Computed values

r2SCAN+rVV10 with HSE06 band edges run on orthorhombic TaVO₅(010)/cubic Ge(111) interface finished: ΔEv (film relative to the substrate) = -3.70 eV, ΔEc (film relative to the substrate) = -0.877 eV
r2SCAN+rVV10 with HSE06 band edges run on SnSe(100) [Pnma]/tetragonal InGaAs₂(100) [zincblende (110)] interface finished: ΔEv (film relative to the substrate) = -0.203 eV, ΔEc (film relative to the substrate) = 0.221 eV
r2SCAN+rVV10 with HSE06 band edges run on monoclinic SrGeO₃(101̄)/SiO₂(001) [I4̄2d] interface, lattice match 2 finished: ΔEv (film relative to the substrate) = 1.35 eV, ΔEc (film relative to the substrate) = -1.21 eV
r2SCAN+rVV10 with HSE06 band edges run on R-3m NaInSe2(10-14) on F-43m GaSb(110) finished: ΔEv (film relative to the substrate) = -1.94 eV, ΔEc (film relative to the substrate) = -0.770 eV
r2SCAN+rVV10 with HSE06 band edges run on rhombohedral Ba₃As₂O₈(011̄2)/orthorhombic CaZrO₃(001) interface finished: ΔEv (film relative to the substrate) = -0.618 eV, ΔEc (film relative to the substrate) = 0.0188 eV
r2SCAN+rVV10 with HSE06 band edges run on cubic MgSe(100)/orthorhombic InSbS₃(001) interface finished: ΔEv (film relative to the substrate) = 0.968 eV, ΔEc (film relative to the substrate) = 1.35 eV
r2SCAN+rVV10 with HSE06 band edges run on tetragonal XeF₂(101)/cubic GaAs(100) interface finished: ΔEv (film relative to the substrate) = -1.13 eV, ΔEc (film relative to the substrate) = 1.44 eV
r2SCAN+rVV10 with HSE06 band edges run on ferroelectric orthorhombic ZrO₂(100)/HfO₂(010) [Pbca] interface finished: ΔEv (film relative to the substrate) = 0.331 eV, ΔEc (film relative to the substrate) = -0.178 eV
r2SCAN+rVV10 with HSE06 band edges run on tetragonal ZrO₂(100)/monoclinic SrBi₂O₄(100) interface finished: ΔEv (film relative to the substrate) = -0.664 eV, ΔEc (film relative to the substrate) = 1.50 eV
r2SCAN+rVV10 with HSE06 band edges run on trigonal Se(101̄0)/orthorhombic InGaN₂(010) [wurtzite (10-10)] interface finished: ΔEv (film relative to the substrate) = 0.989 eV, ΔEc (film relative to the substrate) = 0.970 eV
r2SCAN+rVV10 with HSE06 band edges run on F-43m ZnSe(110) on P42/mnm GeO2(110) finished: ΔEv (film relative to the substrate) = 3.23 eV, ΔEc (film relative to the substrate) = 1.82 eV
r2SCAN+rVV10 with HSE06 band edges run on cubic BN(100)/rhombohedral NaErS₂(101̄4) interface (remark: 4f levels left out) finished: ΔEv (film relative to the substrate) = 0.507 eV, ΔEc (film relative to the substrate) = 3.16 eV